## wurtzite AlN co-doped with Ca (12.5% of cation sites) and Sn (12.5% of cation sites), zero pressure, one Al36Ca6Sn6N48 SQS
r²SCAN+rVV10 results
remark: not checked against measurements
lattice constant a: 3.237 Å
lattice constant c: 5.146 Å

## scandium-doped HfO2 in the polar Pca2_1 phase, Sc on 12.5% of cation sites with compensating V_O on 3.12% of O sites, (111) film, +2% biaxial strain, one Hf28Sc4O62 SQS
LDA results
remark: not checked against measurements
lattice constant a: 5.191 Å
lattice constant b: 5.018 Å
lattice constant c: 5.046 Å

## rock salt AlN with Mg on 4.17% of the cation sites and V on 2.08% of the cation sites, stress-free, one quasi-random Al45Mg2VN48 cell
PBEsol results
remark: not checked against measurements
lattice constant a: 4.059 Å

## wurtzite ZnO doped with 8.33% Be on the cation sites, (0001) film, -2% biaxial strain, one Zn44Be4O48 SQS
r²SCAN+rVV10 results
remark: not checked against measurements
lattice constant a: 3.115 Å
lattice constant c: 5.223 Å